CoNi3Nb2 (R-3m, rhombohedral), at 10 GPa | DFT-PBEsol | density of states N(E) averaged over approximately E_F ± 0.2 eV: 1.494 states/eV per atom
Ga2CuNiCo (P3m1, trigonal) | OFR2 | density of states N(E) averaged over approximately E_F ± 0.2 eV: 0.613 states/eV per atom
ordered Rb0.5Na0.5Mg0.25Zn0.75P (Fmm2, orthorhombic) | TASK (remark: doubtful) | harmonic mean of the directional hole effective masses: 0.590 m0
Pb4AgAu (P4/mmm, tetragonal) | DFT-HSE06 | density of states N(E) averaged over approximately E_F ± 0.2 eV: 0.535 states/eV per atom
IrLaSiC (P4/nmm, tetragonal) | DFT-HSE06 (remark: without LO-TO splitting) | ω_max(Γ): 849 cm-1
RbNa2TaSe4 (I-42m), at 4 GPa | optB88-vdW | theoretical bandgap: 1.92 eV
AlNaAsH (P6_3mc, hexagonal), +2% uniaxial strain along [11-20], other dimensions held | DFT-r2SCAN | total energy per atom referenced to zero strain: 2.393 meV per atom | σ (uniaxial, tension positive): 2.024 GPa
Cs3Li3P2 (R-3m) | DFT-PBEsol | G_Hill: 5.75 GPa | Hill-averaged Young's modulus: 15.50 GPa | elastic stiffness coefficient c11: 27.56 GPa | elastic stiffness coefficient c12: 9.97 GPa | elastic stiffness coefficient c13: 12.67 GPa